With DFT-r2SCAN, we obtain for the (112̄0) AuHf₄GeN₂ surface in P6̄m2 (6.4 Å film) a γ_surf of 1.80 J m⁻².
With DFT-HSE06, we obtain for the (001) surface of NaRuBi2O6 in P21/c (4.0 Å film) (remark: not the ground state) a γ_surf of 0.72 J m⁻².
Calculations on F substituting for O (site 1 of 3) in CaSeO4 in Cmce (1 in 16) with DFT-r2SCAN yield a substitutional energy of -0.58 eV.
Calculations on Co₂Mn₂SiGe in Pmn2₁ with PBEsol+DMFT yield a largest persistent d-electron local moment in the paramagnet of 3.130 μB and a max. d-shell μ_inst of 3.373 μB.
Calculations on Zn at the As position (Zn_{As}) (site 2 of 2) in a sheet of As₂S₂Se (1 in 8) with DFT-PBEsol yield a total magnetization of the cell of 1 μB and a maximum local spin moment of 0.197 μB.
Calculations on Co at the Ni position (Co_{Ni}) (next to 1 Pt and 7 Si) in Ni₃PtSi₅ in P3m1 (1 in 12) with DFT-PBEsol yield a N(E) within ~0.4 eV of EF of 0.298 states/eV per atom.
Calculations on the (100) Ni₂CoMoSi₅ surface in Imm2 (7.6 Å film) with DFT-r2SCAN yield a calculated electronic band gap of 0.00 eV.
Calculations on Li2CaZrAs4 in P4mm with SCAN yield a N(E) within ~0.4 eV of EF of 0.259 states/eV per atom.
With DFT-PBEsol, we obtain for the (110) NiIrGe₂ surface in Pmc2₁ (9.1 Å film) a calculated electronic band gap of 0.00 eV.
With DFT-PBEsol, we obtain for the (010) BiInCuCo surface in Pmc2₁ (11.0 Å film) a WF of 4.29 eV.
With DFT-HSE06, we obtain for a neutral Pd antisite on the Y site (Pd_{Y}) (18-fold site) in AuPd₃YB in P3̄1m (36-atom cell, from the pure elements) (remark: doubtful: it includes the strain energy of another functional's geometry) an energy of formation of 2.24 eV.
With MACE-MPA-0 (machine-learned potential), we obtain for the (001) surface of YNiGe2 in Cmcm (6.2 Å film) a γ_surf of 1.04 J m⁻².
With DFT-HSE06, we obtain for RbAcIn2Br6 in R3 a calculated largest eigenvalue gap in the neighborhood of the Fermi level of 3.966 eV and a calculated ε(lowest unoccupied) − ε(highest occupied) of 3.966 eV.
With DFT-HSE06, we obtain for Li3CeSb2 in P-3m1 a calculated electronic band gap of 0.26 eV.
With DFT-PBEsol, we obtain for Ag₂TeI₄ in I4/m a V/N of 34.6 A^3/atom.
With DFT-PBEsol, we obtain for the (0001) triiron silicide surface in P6₃/mmc (8.1 Å film) a magnetic moment of 1.37 μB per atom.